First-principles data

optB88-vdW//rev-vdW-DF2 predicts that the reaction Cu(dmap)2* → Cu(dmap)* + dmap* on Al-terminated θ-CuAl2(001) precovered with 2.7 C2H5 per nm² (1.83 nm² cell, dmap: 1-dimethylamino-2-propoxide) (remark: the same calculation in rev-vdW-DF2 missed its lab check on clean surfaces' barriers; the saddle has no imaginary mode on a rigid slab; the surface itself rearranges; the clean surface's value is doubtful) has a change in transition-state energy from the clean surface, with both energies relative to the gas of -0.21 eV.